{"compound": "C7H6N2S2", "space_group": "P21/c, No. 14", "method": "DFT-HSE06", "computed band gap [eV]": 3.50}
{"compound": "Zn2NiY", "space_group": "Cmcm, No. 63", "method": "DFT-r2SCAN", "plasma frequency [eV]": 4.34, "rms Fermi velocity [×10⁵ m/s]": 4.95, "resistivity times mean free path [×10⁻¹⁶ Ω m²]": 13.7, "lowest plasma frequency [eV]": 3.43, "highest plasma frequency [eV]": 5.03, "resistivity times mean free path along best axis [×10⁻¹⁶ Ω m²]": 10.3}
{"compound": "Ga2FeSc8", "space_group": "C2/m, No. 12", "method": "DFT-r2SCAN", "resistivity times mean free path along worst axis [×10⁻¹⁶ Ω m²]": 43.4, "spin polarisation of current [%]": 12}
{"compound": "Ir3CoLa2Si4", "space_group": "P-4m2, No. 115", "method": "DFT-r2SCAN", "states at the Fermi level [per eV per atom]": 0.37}
{"compound": "VBeNaO4", "space_group": "I-4, No. 82", "method": "DFT-r2SCAN", "electrons per atom (filled shells, V 3d)": 2.9, "band centre from the valence band top (filled shells, V 3d) [eV]": -2.86, "electrons per atom (filled shells, O 2p)": 4.9, "band centre from the valence band top (filled shells, O 2p) [eV]": -1.84}
{"compound": "Ru2CoO6", "space_group": "Cmmm, No. 65", "method": "r2SCAN+U", "bulk modulus [GPa]": 218}
{"compound": "NpAc2Na3Te6", "space_group": "C2/m, No. 12", "method": "r2SCAN+rVV10", "electron mass (at 27° from [101]) [m_e]": 0.43, "electron mass (along b) [m_e]": 0.49, "electron mass (at 14° from [10−1]) [m_e]": 0.56}
{"compound": "Sr4Mo3O10", "space_group": "Immm", "method": "r2SCAN+U", "magnetic moment [μB per atom]": 0.00}
{"compound": "NpHBr2", "space_group": "P63/mmc", "method": "r2SCAN+rVV10", "sizes of spin moments (with spin-orbit coupling, Np) [μB]": 3.17}
{"compound": "SrGaOsO6", "space_group": "P312", "method": "DFT-r2SCAN", "electron mass (in the ab plane) [m_e]": 2.1, "electron mass (along c) [m_e]": 17}
{"compound": "LaCs3I6", "space_group": "P42/m, No. 84", "method": "r2SCAN shifted to the HSE06 gap + spin-orbit coupling", "refractive index at long wavelengths": 1.89, "electronic permittivity": 3.57, "refractive index at 589 nm": 1.95, "birefringence at long wavelengths": 0.012, "birefringence at 589 nm": 0.014, "Abbe number": 19}
{"compound": "Zn2Au2Y", "space_group": "I4/mmm, No. 139", "method": "DFT-r2SCAN", "mean Bader basin volume (Y) [Å³]": 15.6, "mean Bader basin volume (Au) [Å³]": 25.9, "mean Bader basin volume (Zn) [Å³]": 14.4}